Relaxed structures from a DFT study of interstitial O near the interface of SiO2 on 4H-SiC(1-100)

They can include metastable forms and reference structures, such as a clean host or a free molecule. Learned potentials proposed many of the starting structures, and made any amorphous part.

A periodic cell (C160H8O139Si224, charge -2), relaxed in HSE06:
531
Lattice="12.3112 10.0772 0 -12.3112 10.0772 0 -0.1149 0.7693 25.09" pbc="T T T"
Si -4.682 5.166 0.202
Si 4.534 5.28 0.183
C -4.541 7.071 0.209
C 7.77 7.073 0.198
C -7.699 7.192 0.164
C 1.496 7.185 0.248
C 4.61 7.194 0.153
H -9.267 10.03 0.185
H 3.024 10.027 0.17
Si -4.681 15.244 0.195
Si 4.53 15.356 0.188
C 1.496 17.263 0.249
Si 1.486 5.295 0.329
Si 1.481 15.373 0.33
Si -1.556 5.144 0.372
C -1.562 7.036 0.379
Si -1.559 15.223 0.366
C -1.562 17.115 0.365
Si 3.033 2.786 1.135
C -3.154 4.542 1.14
Si -9.25 7.763 1.144
Si -6.14 7.769 1.067
Si 3.064 7.763 1.143
Si 6.169 7.77 1.058
Si -6.209 12.766 1.147
Si 6.101 12.766 1.148
Si 3.03 12.863 1.134
C -3.155 14.615 1.132
C -6.232 14.65 1.051
C 6.078 14.655 1.059
Si -0.009 2.648 1.171
Si -3.12 2.695 1.239
C -0.003 4.536 1.186
C 3.041 4.679 1.191
Si -3.09 7.755 1.212
Si -0.024 7.76 1.197
Si 9.224 7.757 1.201
C -9.26 9.63 1.207
C -6.138 9.65 1.172
C -3.112 9.648 1.194
C -0.073 9.638 1.208
C 3.043 9.632 1.194
C 6.173 9.656 1.165
C 9.2 9.654 1.187
Si -0.013 12.727 1.175
Si -3.122 12.771 1.238
C -0.008 14.614 1.185
C 3.037 14.757 1.193
Si -0.028 17.837 1.196
C -0.065 19.716 1.198
C 1.536 2.088 2.038
Si -7.713 10.28 2.035
Si 4.592 10.279 2.022
C -7.755 12.178 2.01
C 1.533 12.165 2.039
C 4.553 12.181 2.005
C -1.56 2.082 2.076
Si -10.805 10.271 2.054
Si -4.641 10.26 2.1
Si -1.583 10.263 2.111
Si 1.506 10.271 2.054
Si 7.671 10.264 2.106
Si 10.734 10.262 2.102
C -4.673 12.149 2.066
C -1.564 12.156 2.082
C 7.638 12.165 2.069
C 6.148 7.114 2.836
Si -6.198 5.219 2.884
Si -3.125 5.213 2.927
Si 6.118 5.215 2.88
C -6.159 7.117 2.859
C 3.06 7.14 2.922
Si -3.13 15.287 2.923
C -3.092 17.183 2.934
C -0.023 17.18 2.948
C 3.056 17.217 2.925
Si -0.019 5.203 2.96
Si 3.056 5.255 2.959
C -3.098 7.108 2.956
C -0.019 7.103 2.95
Si -0.03 15.282 2.962
Si 3.045 15.331 2.959
Si -1.566 2.708 3.84
Si 1.518 2.708 3.825
C -4.664 4.603 3.802
C -1.575 4.596 3.818
C 1.52 4.598 3.846
C 4.593 4.6 3.809
Si -4.643 7.732 3.82
Si -1.557 7.73 3.845
Si 1.523 7.748 3.833
Si 7.668 7.721 3.799
Si -7.705 7.751 3.79
Si 4.616 7.752 3.803
C -10.804 9.637 3.826
C -7.711 9.638 3.81
C 1.502 9.637 3.826
C 4.588 9.644 3.785
C 10.751 9.623 3.84
Si -7.734 12.79 3.805
Si -4.656 12.769 3.826
Si -1.568 12.784 3.845
Si 1.517 12.785 3.825
Si 4.575 12.792 3.802
Si 7.655 12.792 3.83
C -4.664 14.637 3.784
C -1.583 14.668 3.822
C 1.512 14.675 3.847
C 4.585 14.683 3.807
Si 1.512 17.825 3.833
C -4.639 9.619 3.852
C -1.571 9.618 3.861
C 7.673 9.625 3.852
Si -1.568 17.808 3.859
Si -0.029 0.183 4.729
C -0.026 2.085 4.713
Si -9.259 10.261 4.704
Si -6.184 10.26 4.713
Si -3.104 10.255 4.74
Si -0.027 10.262 4.728
Si 3.054 10.26 4.704
Si 6.108 10.284 4.697
Si 9.226 10.28 4.726
C -6.196 12.148 4.689
C -3.108 12.147 4.717
C -9.262 12.157 4.702
C -0.027 12.159 4.713
C 3.047 12.161 4.702
C 6.115 12.179 4.676
C 9.203 12.179 4.703
C 7.666 7.035 5.487
Si -4.65 5.221 5.592
Si -1.572 5.224 5.601
Si 1.515 5.232 5.622
Si 4.601 5.247 5.591
C -7.711 7.123 5.573
C -4.642 7.115 5.592
C -1.563 7.115 5.612
C 1.515 7.123 5.611
C 4.611 7.131 5.578
Si -4.652 15.28 5.567
Si -1.584 15.322 5.606
Si 1.5 15.309 5.622
Si 4.59 15.303 5.588
C -1.576 17.201 5.62
C 1.512 17.2 5.611
C 6.029 9.721 6.423
Si -0.031 2.713 6.488
C -3.103 4.594 6.481
C -0.036 4.603 6.496
C 3.058 4.596 6.495
Si -6.176 7.741 6.474
Si -3.102 7.739 6.492
Si -0.027 7.741 6.503
Si 3.078 7.741 6.482
Si 6.22 7.785 6.523
Si 9.125 7.787 6.541
C -9.254 9.628 6.479
C -6.176 9.627 6.481
C -3.098 9.626 6.505
C -0.037 9.628 6.499
C 3.024 9.634 6.482
C 9.322 9.726 6.453
Si -9.263 12.785 6.474
Si -6.186 12.778 6.459
Si -3.101 12.781 6.492
Si -0.038 12.787 6.487
Si 3.041 12.788 6.475
Si 6.134 12.766 6.465
Si 9.202 12.768 6.498
C -6.191 14.65 6.463
C -3.106 14.655 6.481
C -0.046 14.674 6.499
C 3.049 14.679 6.494
C 6.119 14.668 6.463
Si -0.048 17.819 6.504
Si 3.058 17.817 6.482
C -0.004 19.71 6.501
Si 4.567 10.28 7.345
C -7.722 12.145 7.325
C 4.576 12.177 7.333
C -1.545 2.112 7.405
C 1.503 2.079 7.356
O 7.669 8.403 7.365
Si 7.676 10.173 7.372
Si -10.794 10.26 7.374
Si -7.718 10.255 7.353
Si -4.639 10.26 7.37
Si -1.561 10.263 7.395
Si 1.499 10.26 7.373
Si 10.778 10.289 7.39
C -4.647 12.147 7.35
C -1.561 12.156 7.396
C 1.492 12.157 7.357
C 7.665 12.15 7.351
C -6.165 7.114 8.243
Si -6.208 15.276 8.241
Si 6.125 15.297 8.231
Si -3.104 5.224 8.26
Si -0.05 5.228 8.28
Si 3.055 5.22 8.283
C 6.051 7.03 8.292
C -3.102 7.119 8.267
C -0.044 7.12 8.287
C 3.041 7.114 8.273
Si -3.085 15.285 8.271
Si -0.051 15.301 8.284
Si 3.054 15.302 8.281
C -3.01 17.12 8.32
C -0.018 17.192 8.292
C 3.068 17.195 8.269
Si 7.676 7.79 9.049
Si 1.487 2.693 9.124
C -4.655 4.593 9.095
C 1.486 4.584 9.147
Si -7.686 7.728 9.138
Si -4.636 7.744 9.147
Si 1.508 7.741 9.148
Si 4.605 7.717 9.15
C -7.713 9.611 9.12
C -4.629 9.628 9.142
C 4.597 9.616 9.121
Si -7.725 12.767 9.079
Si -4.647 12.783 9.116
Si 1.487 12.771 9.125
Si 4.589 12.79 9.079
Si 7.665 12.769 9.107
C -4.655 14.656 9.093
C 1.492 14.662 9.149
Si 1.519 17.818 9.149
Si -1.554 2.724 9.186
C -1.581 4.615 9.211
C 4.591 4.558 9.175
Si -1.583 7.745 9.18
C -10.805 9.626 9.156
C -1.555 9.633 9.175
C 1.498 9.627 9.155
C 10.761 9.64 9.178
Si -1.552 12.777 9.187
C -1.568 14.649 9.22
C 4.606 14.679 9.166
Si -1.564 17.813 9.193
C 7.688 9.723 9.263
C -9.263 12.109 9.91
C 3.049 12.122 9.909
Si -9.252 10.219 10.005
Si 3.066 10.222 10.001
Si -6.181 10.26 9.986
Si -3.094 10.271 10.04
Si 6.128 10.282 10.014
C -6.202 12.137 9.95
C -3.115 12.148 10.015
C 6.097 12.166 9.959
C 9.211 12.18 10.024
C -0.01 2.097 10.108
Si -0.02 10.264 10.082
Si 9.224 10.296 10.069
C -0.01 12.163 10.109
Si -0.026 20.343 10.081
Si -4.663 5.23 10.835
Si -4.66 15.335 10.824
Si 1.479 5.233 10.91
C -7.643 7.113 10.927
C -4.63 7.133 10.933
C 1.511 7.124 10.93
C 4.652 7.11 10.944
C 7.681 7.143 10.92
Si 1.482 15.311 10.912
C 1.523 17.201 10.931
Si 4.646 5.217 10.971
Si -1.598 5.258 11.013
C -1.604 7.151 10.991
Si -1.594 15.333 11.013
Si 4.649 15.297 10.973
C -1.588 17.226 11.009
Si -9.278 12.773 11.599
Si 3.035 12.772 11.601
C 3.027 4.583 11.738
Si -6.241 12.756 11.694
Si 6.066 12.756 11.702
C 3.035 14.662 11.736
C -3.193 4.569 11.784
Si 3.106 7.693 11.775
Si -6.135 7.804 11.823
Si -0.033 7.758 11.804
Si 6.185 7.803 11.814
C -9.233 9.564 11.791
C 3.068 9.567 11.792
C -6.171 9.677 11.754
C -3.091 9.695 11.832
C 6.122 9.682 11.78
Si -3.104 12.767 11.777
Si 9.212 12.768 11.788
C -6.103 14.624 11.84
C -3.194 14.643 11.772
Si -0.028 17.837 11.813
Si 3.112 17.769 11.768
Si -0.012 2.748 11.917
C -0.05 4.646 11.922
Si -3.139 7.82 11.865
C -0.022 9.621 11.883
C 9.236 9.702 11.858
Si -0.013 12.827 11.917
C 6.206 14.631 11.852
C -0.043 14.723 11.927
Si -3.148 17.896 11.856
C -0.014 19.703 11.887
C 1.616 2.049 12.648
Si -7.717 10.281 12.637
C 1.613 12.127 12.648
C -7.795 12.17 12.578
C -4.708 12.2 12.623
C 4.512 12.169 12.585
C 7.603 12.203 12.628
C -1.572 2.09 12.714
Si -10.739 10.222 12.68
Si 1.568 10.222 12.678
Si -4.663 10.336 12.657
Si 4.584 10.275 12.655
Si 7.648 10.333 12.664
C -1.579 12.165 12.704
Si -1.551 10.294 12.78
Si 10.764 10.293 12.795
O -3.619 4.954 13.136
O -3.614 15.014 13.131
O 3.249 6.921 13.234
O 3.284 16.996 13.223
O -0.081 7.096 13.307
O -0.049 17.179 13.318
Si 2.974 5.329 13.436
Si 2.988 15.407 13.435
O -5.925 7.508 13.455
O 6.382 7.509 13.458
O -3.339 7.573 13.501
Si -5.159 14.525 13.491
Si 7.153 14.526 13.503
O -3.339 17.649 13.502
Si 0.075 5.5 13.604
Si 0.089 15.582 13.607
H -1.635 2.484 13.736
H -1.649 12.556 13.727
O 2.124 2.519 13.931
O 2.119 12.599 13.932
O -4.999 12.914 13.86
O 7.317 12.919 13.868
H -7.675 9.834 14.045
H 4.591 9.843 14.068
Si -8.549 12.857 14.105
Si 3.759 12.855 14.108
O 1.551 5.233 14.188
O -10.575 9.722 14.217
O -4.702 9.733 14.176
O 1.72 9.724 14.217
O 7.61 9.734 14.187
O 1.567 15.317 14.188
O 3.989 4.404 14.317
Si -4.654 8.108 14.319
Si 7.656 8.105 14.316
O 3.997 14.478 14.318
O -1.491 9.839 14.362
O 10.842 9.851 14.38
O -5.676 5.121 14.845
O -0.924 5.091 14.808
O -5.684 15.19 14.835
O -0.912 15.173 14.81
O -8.115 12.169 15.478
O 4.187 12.167 15.482
O 2.793 7.751 15.746
Si 1.764 9.01 15.656
O 2.8 17.827 15.744
Si 1.771 19.087 15.657
O -4.652 7.836 15.917
O 7.658 7.832 15.917
Si -1.122 9.425 15.884
Si -1.117 19.498 15.898
O 0.24 8.54 15.964
O 0.249 18.617 15.973
Si -0.967 4.679 16.367
Si -0.963 14.767 16.369
Si -6.2 15.242 16.355
Si 6.111 15.24 16.363
O -1.279 3.093 16.453
O -7.229 6.414 16.458
O 5.082 6.417 16.454
O -1.284 13.183 16.46
O -2.348 8.688 16.607
O -2.345 18.755 16.609
O -10.011 10.103 16.745
O 2.292 10.104 16.744
Si -8.315 7.533 16.826
Si 3.994 7.533 16.823
O -0.799 10.706 16.796
O 11.511 10.692 16.83
Si -8.106 12.922 16.907
Si 4.203 12.921 16.909
O -6.824 13.874 16.952
O 5.489 13.868 16.953
O 2.96 3.853 17.112
O 0.455 4.923 17.144
O -2.175 5.439 17.103
O -7.672 9.028 17.086
O 4.633 9.03 17.085
O 2.963 13.936 17.113
O 0.459 15.008 17.146
O -2.169 15.531 17.105
O -4.881 5.269 17.241
Si -3.801 8.358 17.229
Si 8.508 8.356 17.225
O -4.874 15.343 17.224
Si -0.61 2.038 17.478
Si -0.609 12.119 17.47
O 0.94 2.422 17.722
Si -8.703 10.155 17.707
Si 3.601 10.155 17.707
O 0.939 12.505 17.716
Si 1.536 3.923 17.846
Si 1.538 14.005 17.845
O -8.111 11.651 17.918
O 4.193 11.65 17.921
Si -3.515 5.532 18.003
O -4.527 9.638 17.968
O 7.786 9.64 17.963
Si -3.515 15.612 17.997
O 3.266 7.115 18.215
O 3.267 17.194 18.216
O -3.635 7.142 18.324
O -3.645 17.219 18.325
O -1.273 2.169 18.937
O -1.269 12.225 18.932
O -3.447 14.446 19.14
O -3.445 4.371 19.15
O -9.1 9.609 19.182
O 3.202 9.606 19.18
O 1.805 4.33 19.383
O 1.809 14.407 19.384
Si 3.342 8.029 19.55
Si -4.298 10.207 19.503
Si 8.015 10.208 19.499
Si -8.968 8.031 19.552
O -2.729 9.8 19.644
O 9.586 9.804 19.637
O -4.432 11.869 19.782
O 7.88 11.87 19.782
O 4.817 7.782 20.145
O -7.494 7.779 20.151
Si -3.767 13.337 20.31
Si 8.543 13.335 20.317
O -0.609 8.186 20.36
O -0.607 18.264 20.358
Si -1.039 2.184 20.538
O 2.086 7.635 20.458
O -5.306 9.321 20.471
O 7.007 9.322 20.466
Si -1.038 12.257 20.534
O 2.086 17.715 20.456
Si -1.641 9.39 20.762
Si -1.64 19.47 20.756
Si 1.205 4.354 20.882
Si 1.205 14.431 20.881
O 0.183 3.111 21.028
O 11.527 10.744 21.049
O 0.184 13.186 21.021
O -2.42 2.808 21.095
O 0.404 5.761 21.054
Si 0.622 7.368 21.074
Si -6.207 8.075 21.076
Si 6.104 8.078 21.071
O -0.788 10.742 21.055
O -2.417 12.887 21.085
O 0.404 15.838 21.051
Si 0.622 17.445 21.072
O 6.926 6.687 21.248
O -5.383 6.686 21.252
O -4.539 14.271 21.427
O 7.771 14.269 21.434
O 2.429 4.156 21.955
O -2.627 8.973 21.96
O 9.683 8.976 21.952
O 2.428 14.235 21.956
Si -4.517 5.654 22.173
Si -4.516 15.734 22.167
O -3.075 16.509 22.342
O -3.077 6.431 22.353
O -6.83 8.354 22.531
O 5.477 8.359 22.523
O 0.637 7.912 22.579
O 0.641 17.986 22.578
Si -2.935 7.888 23.085
O -9.371 8.982 23.135
O 2.936 8.99 23.13
Si -2.932 17.967 23.075
Si 2.741 4.516 23.507
Si 2.738 14.595 23.508
Si -7.835 8.935 23.633
Si 4.474 8.941 23.627
O -4.995 5.474 23.722
Si 1.411 8.801 23.665
O -11.545 10.307 23.692
O 0.761 10.307 23.701
O 4.979 10.5 23.745
O -4.992 15.55 23.714
Si 1.411 18.877 23.664
O 4.09 5.423 23.76
O -7.334 10.494 23.751
O 4.089 15.502 23.764
O 1.457 5.428 23.918
O -4.307 8.233 23.922
O 8.006 8.232 23.91
O -1.816 10.944 23.912
O -4.659 10.975 23.881
O 7.654 10.984 23.873
O 10.498 10.952 23.907
O 1.455 15.507 23.918
H -1.621 5.502 24.049
H -1.617 15.579 24.043
O -1.655 18.185 24.048
O -1.662 8.111 24.063
Si -0.324 1.04 24.581
O 2.859 3.268 24.574
Si -0.33 11.115 24.588
Si -6.133 11.193 24.576
Si 6.18 11.198 24.571
Si -3.237 11.282 24.625
Si 9.075 11.288 24.621
O 2.853 13.347 24.574
O -0.086 2.656 24.779
O -0.094 12.731 24.783
O -6.35 12.799 24.757
O 5.963 12.805 24.755
O -3.224 12.901 24.826
O 9.089 12.909 24.824
